First-principles data

DFT (r2SCAN) run on TaFeIr2 [P4/mmm] finished: density of states at the Fermi level = 0.38 per eV per atom
DFT (r2SCAN) run on Mg3Pt12In [P4/mmm] finished: density of states at the Fermi level = 0.86 per eV per atom
DFT (r2SCAN) run on YB4 [P4/mbm] finished: density of states at the Fermi level = 0.099 per eV per atom
DFT (r2SCAN) run on Sc4TaRh5 [P4/mmm] finished: density of states at the Fermi level = 0.54 per eV per atom
r2SCAN+rVV10 run on Ba4BiTe3 [Pm-3m] finished: density of states at the Fermi level = 0.39 per eV per atom
DFT (r2SCAN) run on IrS2 [C2/m] finished: density of states at the Fermi level = 0.35 per eV per atom
DFT (r2SCAN) run on YFe2Al [Pmma] finished: density of states at the Fermi level = 0.49 per eV per atom
DFT (r2SCAN) run on Ba4MgIn2 [R-3m] finished: density of states at the Fermi level = 1.00 per eV per atom